{"compound": "gaseous P(NH2)", "system": "name: amidophosphorus", "method": "ωB97M-V//ωB97X-D3(BJ)", "remark": "not checked against measurements", "anion VDE [eV]": 0.65}